First-principles data

compound  system  theory  remark  ground-state intrinsic atomic orbital (IAO) charge on the silicon atom [e]
Si(001)–SiO2 interface model 2  Si atom (bonded to 4 Si at 2.32 to 2.38 Å; 2.5 Å from the defect's centre; 1.4 Å into the Si from the interface) at an O vacancy with added H (charge -1; 1.1 Å into the Si from the interface) in a stack  DFT-HSE06  one small model of the interface; the passivant doesn't stay bonded at the defect  -0.15